Calculated properties

| crystal | theory | remark | result |
|---|---|---|---|
| GaAs doped to 10^20 cm⁻³ with beryllium, grown at 900 °C in 10^−1 bar of hydrogen with the anion chemical potential a fraction 1 of the way from the anion-poor to the anion-rich limit, and subsequently annealed at 400 °C | VASP (PBEsol) | - | log10 of the holes per cm³ 20.00; acceptor level 0.0202 eV; supersaturation -0.385 eV |
| BP with 10^19 beryllium dopant atoms per cubic centimetre, synthesized at 1100 °C with the anion share set to 0.35 | VASP (PBEsol with hybrid band edges) | - | log10 of the holes per cm³ 18.76; log10 of the solubility per cm³ 19.08; supersaturation -0.0435 eV |
| 10^20 cm⁻³ Al-doped 4H-SiC from growth at 2000 °C and anion share 1 | VASP (PBEsol) | - | log10 of the holes per cm³ 19.40; acceptor level 0.160 eV; supersaturation -0.514 eV |
| WS2 doped to 10^20.55 cm⁻³ with niobium, grown at 925 °C in 10^−3.5 bar of hydrogen with the anion chemical potential a fraction 0.7 of the way from the anion-poor to the anion-rich limit, and subsequently annealed at 425 °C | VASP (PBEsol with hybrid band edges) | hydrogen from H2 or its compound with the anion, whichever gives it the lower chemical potential | log10 of the holes per cm³ 20.55; acceptor level 0.186 eV; supersaturation 0.173 eV |
| SnSe, doped with 10^20.3 cm⁻³ Li, grown at 400 °C with anion share 1 | Our DFT code (r2SCAN) | - | log10 of the holes per cm³ 20.30; acceptor level 0.000865 eV; log10 of the compensating charge per cm³ 14.95; log10 of the solubility per cm³ 19.83; supersaturation 0.154 eV |
| GeSi alloy (Si content: 45%, Ga concentration: 10^17.8/cm³, growth: 600 °C in 10^−1 bar hydrogen, post-growth anneal: 300 °C) | Our DFT code (r2SCAN) | - | log10 of the holes per cm³ 17.72; supersaturation -0.767 eV |
| CuGaS2 doped to 10^19.5 cm⁻³ with beryllium and prepared at a growth temperature of 950 °C, a copper share of 1 and an anion share of 1 | Our DFT code (r2SCAN) | - | log10 of the holes per cm³ 21.02; log10 of the compensating charge per cm³ 17.21; supersaturation -0.449 eV |
| GaAs, doped with 10^19 cm⁻³ Zn, grown at 600 °C with anion share 0.5 and 10^−1 bar of hydrogen, annealed at 450 °C | VASP (PBEsol with hybrid band edges) | - | log10 of the holes per cm³ 19.00; log10 of the compensating charge per cm³ 15.25; supersaturation -0.159 eV |
| InP with 10^17 zinc dopant atoms per cubic centimetre, synthesized at 900 °C with the anion share set to 0 | VASP (PBEsol with hybrid band edges) | - | log10 of the holes per cm³ 16.98; acceptor level 0.0341 eV; supersaturation -0.961 eV |
| Ge with 10% Si, doped with 10^16.9 cm⁻³ Ga, grown at 650 °C | Our DFT code (r2SCAN) | - | log10 of the holes per cm³ 17.76; acceptor level 0.0116 eV; log10 of the solubility per cm³ 20.75; supersaturation -1.26 eV |
| 10^19.75 cm⁻³ Ga-doped Si after growth at 1200 °C in 10^−1 bar of hydrogen followed by an anneal at 300 °C | VASP (PBEsol with hybrid band edges) | - | log10 of the holes per cm³ 19.75; supersaturation -0.164 eV |
| WSe2 doped to 10^20 cm⁻³ with niobium, grown at 675 °C in 10^−0.5 bar of hydrogen with the anion chemical potential a fraction 0.6 of the way from the anion-poor to the anion-rich limit, and subsequently annealed at 650 °C | HSE06 defect energies with mass action | - | log10 of the holes per cm³ 19.28; supersaturation -0.392 eV |
| WS2:Nb (25% MoS2, [Nb] = 10^20.5 cm⁻³, growth temperature 1025 °C, anion share 0.92) | VASP (PBEsol with hybrid band edges) | - | log10 of the holes per cm³ 20.50; acceptor level 0.184 eV; supersaturation -0.00900 eV |
| aluminum-doped 4H-SiC with a doping concentration of 10^17.8 cm⁻³, annealed at 1200 °C after growth at 2000 °C, an anion share of 0.1 and a hydrogen pressure of 10^−1 bar | VASP (PBEsol with hybrid band edges) | hydrogen from H2 or its compound with the anion, whichever gives it the lower chemical potential | log10 of the holes per cm³ 15.65; acceptor level 0.354 eV; supersaturation -1.36 eV |
| ZnTe (P doping 10^16.9/cm³, Cl doping 10^17/cm³, growth temp. 400°C, anion share 0.3) | VASP (PBEsol with hybrid band edges) | - | log10 of the holes per cm³ 12.06; log10 of the compensating charge per cm³ 17 |
| SnS, doped with 10^16.3 cm⁻³ K, grown at 300 °C with anion share 1 | VASP (PBEsol with hybrid band edges) | - | log10 of the holes per cm³ 18.29; acceptor level 0.00140 eV; log10 of the solubility per cm³ 18.72; supersaturation -0.325 eV |
| solid solution of 40% Si in Ge grown at 900 °C and containing 10^18.6 Ga dopant atoms per cm³ | HSE (25% exact exchange in Si, 33% in Ge) defect energies with mass action | - | log10 of the holes per cm³ 18.47; supersaturation -0.806 eV |
| WSe2:Nb (20% WS2, [Nb] = 10^20.7 cm⁻³, growth temperature 1100 °C, anion share 0.65) | VASP (PBEsol with hybrid band edges) | - | log10 of the holes per cm³ 20.70; acceptor level 0.149 eV; supersaturation -0.0528 eV |
| GaAs, doped with 10^18.33 cm⁻³ Mg, grown at 800 °C with anion share 0.55 | VASP (PBEsol with hybrid band edges) | - | log10 of the holes per cm³ 18.33; log10 of the compensating charge per cm³ 15.15; supersaturation -0.148 eV |
| MoSe2 with 10^19.3 niobium dopant atoms per cubic centimetre, synthesized at 800 °C with the anion share set to 0.3 | VASP (PBEsol) | - | log10 of the holes per cm³ 18.85; supersaturation -0.791 eV |
| SnS with 10^18.72 thallium dopant atoms per cubic centimetre, synthesized at 400 °C with the anion share set to 1 | VASP (PBEsol with hybrid band edges) | - | log10 of the holes per cm³ 18.98; supersaturation -0.418 eV |
| GaSb with 10^19 cadmium dopant atoms per cubic centimetre, synthesized at 550 °C with the anion share set to 0.5 | VASP (PBEsol) | - | log10 of the holes per cm³ 19.37; log10 of the compensating charge per cm³ 13.61; supersaturation -0.384 eV |
| SnS:K (50% SnSe, [K] = 10^17.5 cm⁻³, growth temperature 470 °C, anion share 0.9) | HSE (33% exact exchange) defect energies in mass action | - | log10 of the holes per cm³ 18.82; log10 of the compensating charge per cm³ 13.59; supersaturation -0.0565 eV |
| 4H-SiC with aluminum and tin doping concentrations of 10^20 and 10^17.2 cm^-3, respectively, grown at 1950 °C, an anion share of 0.5 and a hydrogen pressure of 10^−1 bar | Our DFT code (r2SCAN) | hydrogen from H2 or its compound with the anion, whichever gives it the lower chemical potential | log10 of the holes per cm³ 19.40; acceptor level 0.160 eV; log10 of the compensating charge per cm³ 15.71; supersaturation 0.340 eV |